Calculated properties

Q: What does r²SCAN give for a disordered solid solution of La2Bi0.467Te0.533O2 [I4/mmm, #139]?
A: The volume is 23.3 Å³/atom.

Task: estimate the r²SCAN result for a disordered solid solution of V0.733W0.267B [Cmcm, #63].
Answer: volume 9.4 Å³/atom